Computed values

AuGaSSe, sheet
functional: PBE+D4
remark: doubtful
workfunction: 5.4 eV

tetragonal Al1 Cu1 Ni1 Ru1 in P4mm, -2% uniaxial strain along [001]
functional: WC
average volume per atom: 12 Å³/atom

orthorhombic Hf1 O4 Sn1 in Cmmm
functional: GGA-PBEsol
average volume per atom: 12 Å³/atom

monoclinic Cd1 Hg1 Te5 Zn3 in Cm, Cm order with 33% unlike pairs
functional: Stillinger-Weber (force field)
average volume per atom: 30 Å³/atom